First-principles data

crystal, space group, experiment, theory, remark, result
tetragonal KYCo₂O₅, P4/mmm, -, r2SCAN+U+rVV10 fit to orders, -, Curie-Weiss temperature from energy mapping -1555 K
tetragonal Li₄MnCl₅, P4/nmm, -, r2SCAN+U+rVV10, -, D_calc 2.51 g cm⁻³; energy above the convex hull of competing phases 116 meV/atom; density of states at the Fermi level 0.02 per eV per atom
scheelite lutetium orthoniobate, I4₁/a, -, GGA-PBE, -, ΔHf -3.1 eV/atom
U2Al3C4, P63/mmc, -, GGA-PBE, -, maximum on-site magnetic moment 0.77 μB; magnetization 0.00 T; absolute value of the spin polarization at EF 0.0 %; magnetic energy difference ΔE = E_other − EFM (lowest-energy other order) -6 meV per magnetic atom
rhombohedral moly disulfide, R3m, -, GGA-PBE, -, theoretical band gap 1.4 eV
orthorhombic CsCu₂VSe₄, Ama2, -, GGA-PBE, -, ΔHf -0.7 eV/atom
tetragonal RbMnSb₂, P4/nmm, -, r2SCAN meta-GGA, -, mean atomic volume 33 Å3/atom
tetragonal NaZnAlSb₂, I4̄m2, -, HSEsol, -, net magnetic moment μ 0.0 μB/atom
cubic Hf3N4, I-43d, -, DD-r2SCANH with spin-orbit coupling, -, Eg^dir − Eg (DD-r2SCANH) 0.00 eV
orthorhombic Rb₃TaS₄, Pnma, -, HSE06 hybrid DFT, -, ΔHf -1.4 eV/atom
rhombohedral NiFe₅O₈, R3̄m, -, r2SCAN+U, -, theoretical smallest valence-to-conduction band separation at the same k-point 0.74 eV
marcasite-type osmium diantimonide, -, -, GGA-PBE, -, net magnetic moment μ 0.0 μB/atom
GdMgAg2, Fm-3m, -, r2SCAN meta-GGA, -, B0 68 GPa
rhombohedral PbPtF₆, R3̄m, -, an optimally tuned hybrid with spin-orbit coupling, -, theoretical band gap 5.4 eV
orthorhombic FeNbV₂O₈, Immm, -, r2SCAN+U, -, maximum on-site magnetic moment 3.98 μB; magnetization 0.00 T; magnetic energy difference ΔE = E_other − EFM (lowest-energy other order) -23 meV per magnetic atom
rhombohedral Bi₂SnTe₄, R3̄m, -, r2SCAN meta-GGA, -, net magnetic moment μ 0.0 μB/atom
rhombohedral FeMo(SO₄)₃, R3̄, -, HSE06 hybrid DFT, -, theoretical smallest valence-to-conduction band separation at the same k-point 1.45 eV; D_calc 3.17 g cm⁻³
trigonal NaLiThN₂, P3m1, -, r2SCAN meta-GGA, -, theoretical band gap 2.5 eV
orthorhombic Si(NH₃)H₃I, Pmn2₁, -, r2SCAN+D4, -, theoretical smallest valence-to-conduction band separation at the same k-point 4.72 eV
rhombohedral BiCuS₂, R3̄m, BiCuS2 (Pnma): band gap 1.65 eV, HSE06 hybrid DFT, -, theoretical smallest valence-to-conduction band separation at the same k-point 1.54 eV
tetragonal BaBeO₂, I4/mcm, -, r2SCAN+rVV10, -, D_calc 4.79 g cm⁻³; cohesive energy 5.68 eV/atom
orthorhombic LiSrP, Pnma, -, r2SCAN+rVV10, -, ΔHf -1.2 eV/atom
hexagonal manganese(IV) oxide, P6₃/m, "MnO2 (pyrolusite, β, P42/mnm): formation enthalpy -520.03 kJ/mol", r2SCAN+U, -, ΔHf -1.8 eV/atom
monoclinic ordered CoI₁.₅Cl₀.₅, P2₁, -, r2SCAN+rVV10, -, mean atomic volume 33 Å3/atom
Na4Cr5O10, C2/m, -, r2SCAN meta-GGA, -, net magnetic moment μ 0.0 μB/atom
orthorhombic antimony selenide iodide, Pnma, band gap 1.7 eV, HSE06 hybrid DFT, -, theoretical band gap 1.8 eV
hexagonal CrOs₄, P6₃/mmc, -, r2SCAN meta-GGA, -, mean atomic volume 14 Å3/atom
tetragonal Pr₂BeSb₄, P4̄m2, -, r2SCAN+rVV10, -, ΔHf -0.8 eV/atom
AgMn2FeSe4, I-42m, -, r2SCAN meta-GGA, -, mean atomic volume 24 Å3/atom
rhombohedral CsK₂Au₃Sb₂, R3̄m, -, r2SCAN+rVV10, -, net magnetic moment μ 0.0 μB/atom
cubic Dy₃ZnC, Pm3̄m, -, r2SCAN+rVV10, 4f levels left out, theoretical band gap 0.0 eV
CaMg2Mn6P6, P-3m1, -, r2SCAN+rVV10, -, mean atomic volume 18 Å3/atom